crystal & system & functional & remark & surface energy (mean of both faces) [J/m²] & energy relative to the bulk monoclinic (P21/c) phase [meV per cation] \\
\hline
slab model of the tetragonal Hf$_{0.5}$Zr$_{0.5}$O$_{2}$ (001) surface (P42/nmc, free-standing, 5 cation layers) & indexed on a 3.6 × 3.6 × 5.2 Å cell, Hf and Zr in alternate planes, bare & one-shot HSE06 on r²SCAN+rVV10 orbitals and geometries & not checked against measurements; it may have no barrier to the lower form; only metastable & 1.29 & 538.5 \\